Computed values

formula  case  method  remark  result
amorphous InGaZnO4  O atom (bonded to 2 Ga and 1 Zn; 2.69 Å from the defect) at interstitial H (charge -1; as H on metal; nearest metals Ga at 1.6 Å, Zn at 2.0 Å, Ga at 2.8 Å, In at 3.0 Å and Ga at 3.3 Å)  HSE06 on r2SCAN geometries  such values missed their lab check; a learned potential made the glass; usually not the lowest form at this charge; includes a lasting rearrangement of the glass  quadrupole coupling C_Q of ¹⁷O 5.48 MHz
amorphous 4:2:3 indium-gallium-zinc oxide  O atom (bonded to 2 In and 1 Ga; 3.00 Å from the defect) at interstitial H (charge +1; as a hydroxyl; nearest metals In at 2.7 Å, Ga at 2.7 Å, In at 2.8 Å, In at 2.8 Å and Ga at 3.2 Å)  HSE06 on r2SCAN geometries  such values missed their lab check; a learned potential made the glass  quadrupole coupling C_Q of ¹⁷O 4.82 MHz
amorphous In-Zn oxide (In:Zn = 1:2)  O atom (bonded to 2 In and 2 Zn; 2.95 Å from the defect) at an O vacancy holding one H (charge +1; as H on metal; the missing O was bonded to 3 In and 1 Zn; nearest metals Zn at 2.1 Å, In at 2.1 Å, In at 2.6 Å, In at 3.1 Å and In at 3.2 Å)  HSE06 on r2SCAN geometries  such values missed their lab check; a learned potential made the glass  quadrupole coupling C_Q of ¹⁷O 2.92 MHz
amorphous 1:1:4 indium-gallium-zinc oxide  O atom (bonded to 4 Zn; 3.55 Å from the defect) at an O vacancy holding two H (charge +2; as one H on metal and a hydroxyl; the missing O was bonded to 4 Zn; nearest metals Zn at 2.0 Å, Zn at 2.3 Å, Zn at 2.3 Å, Zn at 2.3 Å and Zn at 3.5 Å)  r²SCAN  such values missed their lab check; a learned potential made the glass  quadrupole coupling C_Q of ¹⁷O 0.74 MHz; field-gradient asymmetry η 0.32
amorphous 3:1:2 indium-gallium-zinc oxide  O atom (bonded to 4 In; 3.24 Å from the defect) at an O vacancy (charge +2; the missing O was bonded to 2 In, 1 Ga and 1 Zn; nearest metals In at 2.1 Å, In at 2.3 Å, Ga at 2.4 Å, Zn at 2.9 Å and Ga at 3.3 Å)  LAK on r2SCAN geometries  such values missed their lab check; a learned potential made the glass; includes a lasting rearrangement of the glass  quadrupole coupling C_Q of ¹⁷O 1.61 MHz
a-GaZnO (Ga:Zn = 1:1)  O atom (bonded to 4 Zn; 2.87 Å from the defect) at an O vacancy holding two H (charge 0; as two H on metals; the missing O was bonded to 2 Ga and 2 Zn; nearest metals Ga at 1.9 Å, Zn at 2.3 Å, Zn at 2.7 Å, Zn at 3.0 Å and Ga at 3.0 Å)  LAK on r2SCAN geometries  such values missed their lab check; a learned potential made the glass; the sign means little, as η is near 1  quadrupole coupling C_Q of ¹⁷O 1.28 MHz
a-InZnO (In:Zn = 1:1)  O atom (bonded to 1 In and 2 Zn at 1.87 to 2.06 Å), undefected host, quenched structure no. 1  LAK on r2SCAN geometries  such values missed their lab check; a learned potential made the glass  quadrupole coupling C_Q of ¹⁷O 3.45 MHz
a-InGaO (In:Ga = 1:5)  O atom (bonded to 3 Ga; 3.28 Å from the defect) at interstitial H (charge -1; as a hydroxyl; nearest metals Ga at 2.6 Å, Ga at 2.6 Å, Ga at 2.7 Å, Ga at 2.8 Å and Ga at 2.8 Å)  r²SCAN  such values missed their lab check; a learned potential made the glass; metals trap two of the electrons, and in HSE06 such forms are almost never as stable as charge +1; includes a lasting rearrangement of the glass  quadrupole coupling C_Q of ¹⁷O 4.33 MHz; field-gradient asymmetry η 0.23
a-InGaO (In:Ga = 1:1)  O atom (bonded to 1 In and 2 Ga; 2.07 Å from the defect) at interstitial H (charge -1; as a hydroxyl; nearest metals In at 2.6 Å, In at 2.7 Å, Ga at 2.8 Å, In at 2.8 Å and In at 3.0 Å)  LAK on r2SCAN geometries  such values missed their lab check; a learned potential made the glass; the structure isn't a minimum in HSE06; metals trap two of the electrons, and in HSE06 such forms are almost never as stable as charge +1; includes a lasting rearrangement of the glass  quadrupole coupling C_Q of ¹⁷O 4.63 MHz
amorphous 3:1:1 indium-gallium-zinc oxide  O atom (bonded to 3 In and 1 Ga; 3.17 Å from the defect) at an O vacancy holding one H (charge +1; as H on metal; the missing O was bonded to 2 In and 1 Zn; nearest metals In at 1.8 Å, Zn at 1.9 Å, In at 2.1 Å, In at 3.3 Å and Zn at 3.4 Å)  r²SCAN  such values missed their lab check; a learned potential made the glass; includes a lasting rearrangement of the glass; the sign means little, as η is near 1  quadrupole coupling C_Q of ¹⁷O -0.83 MHz; field-gradient asymmetry η 1
a-InZnO (In:Zn = 1:3)  O atom (bonded to 1 In and 3 Zn; 3.35 Å from the defect) at interstitial H (charge -1; as a hydroxyl; nearest metals Zn at 2.3 Å, Zn at 2.3 Å, Zn at 2.4 Å, Zn at 2.5 Å and Zn at 2.7 Å)  r²SCAN  such values missed their lab check; a learned potential made the glass; it may ionize in a larger cell; metals trap two of the electrons, and in HSE06 such forms are almost never as stable as charge +1; includes a lasting rearrangement of the glass  quadrupole coupling C_Q of ¹⁷O 2.02 MHz; field-gradient asymmetry η 0.46
a-InGaO (In:Ga = 2:1)  O atom (bonded to 1 In and 2 Ga; 3.04 Å from the defect) at an O vacancy (charge +2; the missing O was bonded to 3 In and 1 Ga; nearest metals Ga at 2.1 Å, In at 2.4 Å, In at 2.6 Å, Ga at 3.2 Å and In at 3.3 Å)  r²SCAN  such values missed their lab check; a learned potential made the glass  quadrupole coupling C_Q of ¹⁷O 3.86 MHz; field-gradient asymmetry η 0.33
a-InGaO (In:Ga = 1:2)  O atom (bonded to 2 In and 1 Ga at 1.93 to 2.15 Å), undefected host, quenched structure no. 1  HSE06 on r2SCAN geometries  such values missed their lab check; a learned potential made the glass  quadrupole coupling C_Q of ¹⁷O -3.16 MHz
amorphous 1:3:2 indium-gallium-zinc oxide  O atom (bonded to 2 Ga and 2 Zn at 1.91 to 2.17 Å), undefected host, quenched structure no. 3  LAK on r2SCAN geometries  such values missed their lab check; a learned potential made the glass; the sign means little, as η is near 1  quadrupole coupling C_Q of ¹⁷O -2.77 MHz
amorphous In-Ga-Zn oxide (In:Ga:Zn = 1:4:1)  O atom (bonded to 3 Ga; 2.88 Å from the defect) at an O vacancy holding two H (charge +2; as one H on metal and a hydroxyl; the missing O was bonded to 1 In and 2 Ga; nearest metals Ga at 1.6 Å, Ga at 2.0 Å, In at 2.6 Å, Ga at 3.2 Å and Ga at 3.3 Å)  HSE06 on r2SCAN geometries  such values missed their lab check; a learned potential made the glass  quadrupole coupling C_Q of ¹⁷O 4.89 MHz
amorphous 3:2:1 indium-gallium-zinc oxide  O atom (bonded to 3 In; 3.10 Å from the defect) at an O vacancy holding two H (charge 0; as two H on metals; the missing O was bonded to 2 In, 1 Ga and 1 Zn; nearest metals Zn at 1.9 Å, Ga at 2.1 Å, In at 2.5 Å, In at 3.1 Å and In at 3.6 Å)  LAK on r2SCAN geometries  such values missed their lab check; a learned potential made the glass  quadrupole coupling C_Q of ¹⁷O 4.64 MHz
a-InGaO (In:Ga = 3:1)  O atom (bonded to 4 In; 3.85 Å from the defect) at interstitial H (charge -1; as a hydroxyl; nearest metals In at 2.6 Å, In at 2.6 Å, In at 3.2 Å, Ga at 3.2 Å and In at 3.3 Å)  LAK on r2SCAN geometries  such values missed their lab check; a learned potential made the glass; it may ionize in a larger cell; metals trap two of the electrons, and in HSE06 such forms are almost never as stable as charge +1  quadrupole coupling C_Q of ¹⁷O 2.17 MHz
a-GaZnO (Ga:Zn = 5:1)  O atom (neighbours Ga at 1.85 Å (which has 4 O), Ga at 1.96 Å (4 O), Zn at 2.01 Å (4 O), Ga at 2.25 Å (5 O); 3.12 Å from the defect) at an O vacancy (charge +2; the missing O was bonded to 1 Ga and 2 Zn; nearest metals Ga at 2.3 Å, Zn at 2.9 Å, Ga at 2.9 Å, Zn at 2.9 Å and Ga at 3.3 Å)  r²SCAN  such values missed their lab check; a learned potential made the glass  quadrupole coupling C_Q of ¹⁷O -3.42 MHz; field-gradient asymmetry η 0.32
amorphous 4:1:1 indium-gallium-zinc oxide  O atom (bonded to 2 In and 1 Ga; 2.68 Å from the defect) at an O vacancy holding one H (charge -1; as H on metal; the missing O was bonded to 1 In and 2 Ga; nearest metals Zn at 1.7 Å, In at 1.8 Å, In at 2.3 Å, In at 2.4 Å and Ga at 3.5 Å)  HSE06 on r2SCAN geometries  such values missed their lab check; a learned potential made the glass; metals trap two of the electrons, and in HSE06 such forms are almost never as stable as charge +1  quadrupole coupling C_Q of ¹⁷O 5.56 MHz
amorphous 5:1:3 indium-gallium-zinc oxide  O atom (neighbours Ga at 1.84 Å (which has 4 O), Zn at 1.96 Å (4 O), In at 2.01 Å (5 O); 2.9 Å from the defect) at an O vacancy holding one H (charge +1; as H on metal; the missing O was bonded to 2 In and 2 Zn; nearest metals Zn at 1.7 Å, In at 2.5 Å, In at 2.7 Å, Zn at 2.8 Å and Ga at 3.1 Å)  r²SCAN  such values missed their lab check; a learned potential made the glass; includes a lasting rearrangement of the glass  quadrupole coupling C_Q of ¹⁷O 4.69 MHz; field-gradient asymmetry η 0.48
a-GaZnO (Ga:Zn = 1:5)  O atom (bonded to 4 Zn; 3.06 Å from the defect) at interstitial H (charge +1; as a hydroxyl; nearest metals Zn at 2.4 Å, Zn at 2.6 Å, Zn at 2.6 Å, Zn at 2.6 Å and Zn at 2.7 Å)  r²SCAN  such values missed their lab check; a learned potential made the glass  quadrupole coupling C_Q of ¹⁷O -1.22 MHz; field-gradient asymmetry η 0.53
amorphous 1:2:1 indium-gallium-zinc oxide  O atom (bonded to 2 Ga and 1 Zn; 3.64 Å from the defect) at interstitial H (charge -1; as H on metal; nearest metals Zn at 1.7 Å, Ga at 1.9 Å, Ga at 2.5 Å, Ga at 2.8 Å and Zn at 3.1 Å)  r²SCAN  such values missed their lab check; a learned potential made the glass; usually not the lowest form at this charge; includes a lasting rearrangement of the glass  quadrupole coupling C_Q of ¹⁷O 5.53 MHz; field-gradient asymmetry η 0.53
amorphous 10:1:1 indium-gallium-zinc oxide  O atom (bonded to 4 In; 3.14 Å from the defect) at an O vacancy holding two H (charge 0; as two H on metals; the missing O was bonded to 4 In; nearest metals In at 2.1 Å, In at 2.2 Å, In at 2.3 Å, In at 2.3 Å and In at 3.4 Å)  LAK on r2SCAN geometries  such values missed their lab check; a learned potential made the glass  quadrupole coupling C_Q of ¹⁷O -1.59 MHz
amorphous In-Ga-Zn oxide (In:Ga:Zn = 2:1:1)  O atom (bonded to 1 In, 1 Ga and 1 Zn; 3.78 Å from the defect) at an O vacancy (charge +2; the missing O was bonded to 1 In, 2 Ga and 1 Zn; nearest metals Ga at 2.1 Å, Ga at 2.2 Å, In at 2.7 Å, Ga at 3.0 Å and Zn at 3.1 Å)  HSE06 on r2SCAN geometries  such values missed their lab check; a learned potential made the glass; includes a lasting rearrangement of the glass  quadrupole coupling C_Q of ¹⁷O 4.91 MHz
a-GaZnO (Ga:Zn = 2:1)  O atom (bonded to 2 Ga and 1 Zn; 3.68 Å from the defect) at an O vacancy holding one H (charge +1; as H on metal; the missing O was bonded to 2 Ga and 1 Zn; nearest metals Ga at 1.8 Å, Zn at 2.0 Å, Ga at 2.5 Å, Zn at 3.1 Å and Ga at 3.3 Å)  LAK on r2SCAN geometries  such values missed their lab check; a learned potential made the glass  quadrupole coupling C_Q of ¹⁷O 4.66 MHz
amorphous-phase In2O3  O atom (bonded to 4 In; 3.74 Å from the defect) at interstitial H (charge +1; as a hydroxyl; nearest metals In at 2.9 Å, In at 2.9 Å, In at 2.9 Å, In at 3.1 Å and In at 3.1 Å)  r²SCAN  such values missed their lab check; a learned potential made the glass  quadrupole coupling C_Q of ¹⁷O 2.57 MHz; field-gradient asymmetry η 0.86
amorphous 1:1:2 indium-gallium-zinc oxide  O atom (bonded to 4 Zn; 2.58 Å from the defect) at an O vacancy holding two H (charge 0; as two H on metals; the missing O was bonded to 2 In and 2 Zn; nearest metals Zn at 2.1 Å, Zn at 2.2 Å, In at 2.2 Å, In at 2.5 Å and Zn at 3.5 Å)  r²SCAN  such values missed their lab check; a learned potential made the glass  quadrupole coupling C_Q of ¹⁷O -2.62 MHz; field-gradient asymmetry η 0.39
a-InZnO (In:Zn = 5:1)  O atom (bonded to 3 In and 1 Zn; 2.65 Å from the defect) at an O vacancy holding one H (charge +1; as H on metal; the missing O was bonded to 4 In; nearest metals In at 2.2 Å, In at 2.3 Å, In at 2.5 Å, In at 2.7 Å and Zn at 2.9 Å)  LAK on r2SCAN geometries  such values missed their lab check; a learned potential made the glass  quadrupole coupling C_Q of ¹⁷O -1.75 MHz
amorphous In-Ga-Zn oxide (In:Ga:Zn = 2:2:1)  O atom (of a hydroxyl; neighbours Ga at 1.97 Å (which has 5 O), Zn at 2.08 Å (4 O), In at 2.32 Å (3 O); H at 0.987 Å; 0.99 Å from the defect) at interstitial H (charge -1; as a hydroxyl; nearest metals Ga at 2.4 Å, Zn at 2.4 Å, Ga at 2.6 Å, In at 2.8 Å and Zn at 2.9 Å)  LAK on r2SCAN geometries  such values missed their lab check; a learned potential made the glass; it may ionize in a larger cell; metals trap two of the electrons, and in HSE06 such forms are almost never as stable as charge +1  quadrupole coupling C_Q of ¹⁷O -5.37 MHz; field-gradient asymmetry η 0.76
amorphous 2:1:2 indium-gallium-zinc oxide  O atom (bonded to 2 In and 1 Ga; 1.97 Å from the defect) at interstitial H (charge +1; as a hydroxyl; nearest metals Zn at 2.4 Å, Zn at 2.5 Å, In at 2.8 Å, Ga at 3.0 Å and In at 3.1 Å)  HSE06 on r2SCAN geometries  such values missed their lab check; a learned potential made the glass  quadrupole coupling C_Q of ¹⁷O 3.53 MHz